polar orthorhombic (Pca21) ZrO2 with Sc on 6.25% of the cation sites and compensating vacancies on 1.56% of the O sites ((001) film at -3% biaxial strain, one quasi-random Zr30Sc2O63 cell, uniform polarization reversal with oxygen crossing the cation planes, through Pbcm) was studied in r2SCAN+rVV10, where its volume per cation at the transition state equals 32.53 Å³ and its calculated E_g (at the transition state) equals 3.55 eV.
Y/F co-doped Hf0.5Zr0.5O2 (antipolar o-phase, Pbca, 6.25% Y on cation sites, 3.12% F on anion sites) (stress-free, one quasi-random Hf15Zr15Y2O62F2 cell) was studied in r2SCAN+rVV10, where its volume per cation equals 33.65 Å³.